## TaNb2W3 (P4/mmm, #123)
HSE06 results
heat of formation: -0.05 eV atom⁻¹

## Zr3Cu2 (I4/mmm, #139)
SevenNet-l3i5 (machine-learned potential) results
heat of formation: -0.12 eV atom⁻¹